Computed values

Calculations on Mg₃Cd₂ZnSe₆ (space group P1) (P1 atomic arrangement with 50% mixed pairs) with DFT-PBEsol yield an E − E(Cm order, 40% unlike pairs) of -2.431 meV/atom.